Calculated properties

Crystal & Symmetry & Case & Method & Remark & Result \\
\hline
AgCuO$_2$(0 1 0) slab & No. 14 & film 6.5 angstroms in thickness & LDA & - & electron affinity 5.50 eV \\
TiMoC & No. 109 & W substitutional on Mo ($\mathrm{W_{Mo}}$), substitution level 1/10 & r²SCAN & - & density of states within about 0.4 eV of the Fermi level 0.609 states/eV per atom \\
LaYAg$_2$(1 1 0) slab & No. 225 & film 5.2 angstroms in thickness & LDA & doubtful: it includes the strain energy of another functional's geometry & surface energy 1.00 J/m² \\
In$_2$GaAlTe$_4$ & No. 5 & - & GGA-PBEsol & without LO-TO splitting & highest zone-center phonon 311 cm⁻¹ \\
NbW3S4Se4 & P-6m2 & neutral W-on-Se antisite (site 2 of 2), 36-atom cell & HSE12s & - & density of states within about 0.4 eV of the Fermi level 0.174 states/eV per atom \\
strontium tungstate (SrWO$_4$) & No. 15 & Ti substitutional on W ($\mathrm{Ti_{W}}$), substitution level 1/4 & r²SCAN & - & net spin moment of the cell 2 μB; largest spin moment on one atom 0.697 μB \\
Hg$_2$STe & No. 115 & Sb substitutional on Te ($\mathrm{Sb_{Te}}$), substitution level 1/8 & GGA-PBEsol & - & calculated gap between filled and empty levels 0.000 eV \\
NaAlSi & No. 129 & - & LDA & - & density of states within about 0.4 eV of the Fermi level 0.156 states/eV per atom \\
Ti2TaNbC4 & P4mm & (110) surface, 8.8 Å film & HSE & - & work function 3.79 eV \\
Ti$_3$CAsN & No. 164 & neutral vacancy on the C sublattice ($\mathrm{V_{C}}$), 48 atoms/cell & GGA-PBEsol & - & density of states within about 0.4 eV of the Fermi level 0.439 states/eV per atom \\
SnGeSi$_4$N$_8$ & No. 82 & neutral vacancy on the Sn sublattice ($\mathrm{V_{Sn}}$), 56 atoms/cell & HSE & - & mean outward shift of the defect site's first shell of neighbours -0.069 Å; largest shift of a host atom 0.086 Å \\
Sr$_4$BiTe$_2$Br(1 0 0) slab & No. 139 & film 13.2 angstroms in thickness & r²SCAN & - & electron affinity 2.33 eV \\
Bi$_2$Ge$_3$O$_9$ & No. 176 & Ru substitutional on Ge ($\mathrm{Ru_{Ge}}$), substitution level 1/6 & OFR2 & doubtful: it includes the strain energy of another functional's geometry & substitution energy 3.21 eV \\
Sr2Pd3AsP2 & Immm & neutral Sr-on-Pd antisite (site 1 of 4), 32-atom cell & r²SCAN & - & density of states within about 0.4 eV of the Fermi level 0.313 states/eV per atom \\
SnGe3O8 & P2/m & Se substituting for O (site 3 of 4), 1 in 32 & AM05 & - & calculated gap between filled and empty levels 0.366 eV \\
Ba2CoN2 & C2/m & (010) surface, 11.2 Å film & GGA-PBEsol & - & work function 2.46 eV \\
TaNb2Mo3 & Pmma & - & GGA-PBEsol & - & elastic Debye temperature 358.4 K \\
Y$_2$CI$_2$ & - & Sc substitutional on Y ($\mathrm{Sc_{Y}}$) in a sheet, substitution level 1/14 & HISS & - & ionization energy 5.92 eV \\
AuCuIn$_2$Te$_4$ & No. 82 & Cd substitutional on Au ($\mathrm{Cd_{Au}}$), substitution level 1/5 & HSE & - & calculated widest gap near the Fermi level 0.519 eV; calculated gap between filled and empty levels 0.000 eV \\
GaB2P2Sb & P3m1 & (11-20) surface, 5.4 Å film & HSE & - & calculated band gap 0.00 eV \\
Ta$_2$Mo$_2$C$_3$(0 0 1) slab & No. 12 & film 15.6 angstroms in thickness & r2SCAN+SOC & - & density of states within about 0.2 eV of the Fermi level 0.385 states/eV per atom \\
Rb$_4$OBr$_2$(1 0 0) slab & No. 139 & film 10.8 angstroms in thickness & SevenNet-0 (machine-learned potential) & - & surface energy 0.12 J/m² \\
CoNi$_2$Sb & No. 123 & Sn substitutional on Sb ($\mathrm{Sn_{Sb}}$), 25% Sn-doped & GGA-PBEsol & - & density of states within about 0.4 eV of the Fermi level 1.010 states/eV per atom \\
RhTe6I3 & R-3c & Ir substituting for Rh, 1 in 4 & r2SCAN+rVV10 & - & lattice constant a 15.48 Å; lattice constant c 10.00 Å; mean distance from the doped site to its 6 nearest neighbours 2.684 Å; change in volume per atom 0.035 % \\